DFT results

## K3Ce3US8 (R-3m)
r2SCAN+rVV10 results
mean atomic volume: 29 Å^3/atom

## LiMg2TcN4 (Pmn21, no. 31)
DFT-r2SCAN results
principal EFG component V_zz at the Li site: 0.05 ×10²¹ V/m²
asymmetry parameter of the electric field gradient at Li: 0.76
absolute value of eQV_zz/h at the lithium nucleus: 0.049 MHz
highest NQR transition frequency for Li: 0.027 MHz
principal EFG component V_zz at the Mg site: 0.58 ×10²¹ V/m²
asymmetry parameter of the electric field gradient at Mg: 0.31

## Ag7Se (Fm-3m, no. 225)
DFT-r2SCAN results
DOS at E_F: 0.22 per eV per atom

## BaCoF4 (I4/mcm, no. 140)
r2SCAN+U results
D_calc: 4.52 g/cm^3
lab value: BaCoF4 (Cmc21): density = 4.98 g/cm³ (single crystal)